Formula  Case  Method  Remark  Ge-Sn bond length of the newly formed bond in the product [Å]
H-covered Ge(001)-2×1  reaction GeH3SiH3(g) + H* → GeH3* + SiH4(g) (exchange with a surface group; the two bonds swap partners) at a surface Sn atom next to Ge, 2.56 nm² cell  r²SCAN+rVV10  the path's product lies well above the lowest  2.85